Simulation summary

zinc-blende SnC (F$\bar{4}$3m), (110) face, 5.4 Å thick hydrogen-passivated film by HSE06@PBE => calculated smallest direct gap 3.287 eV
InLi$_3$ (I4/mmm), neutral lithium vacancy (site 2 of 2), Li-rich limit, 32-atom supercell by GGA-PBE => E$_{form}$ 0.93 eV
Sn$_4$SSe$_7$ (Pm), sheet, 1L by HSE06 hybrid DFT (remark: doubtful) => E$_{vac}$ − E$_{VBM}$ 6.57 eV
HfSSe (P3m1), sheet, 1L by PBE0@PBE => calculated bandgap energy 2.22 eV
In$_2$TeSe (R3m), sheet, 2-layer-thick film by MACE-MPA-0+D3(BJ) (machine-learned potential) => cleavage energy 0.37 J/m^2
ZnP$_2$, (001) film, thickness ≈ 14 Å by AM05 => electron affinity 3.19 eV
CsKCl2 (P21/m) by HSE06 hybrid DFT => calculated width of the largest electronic gap close to E$_F$ 5.878 eV, calculated HOMO-LUMO gap 5.878 eV
Si3C (R-3m), neutral Si vacancy (next to 1 C), 32-atom cell by r2SCAN meta-GGA => electronic DOS in a window of about ±0.4 eV centered on the Fermi energy 0.160 states/eV per atom